DFT results

| Crystal | Symmetry | System | Theory | Result |
|---|---|---|---|---|
| KScO₂ | P6₃/mmc | - | HSE06 hybrid DFT | volume per atom 13.7 Å3/atom |
| Sb₂SeS₂ | - | two-dimensional (2D) nanosheet | r²SCAN+D4 | orientationally averaged effective hole mass (harmonic average) 0.717 m_e |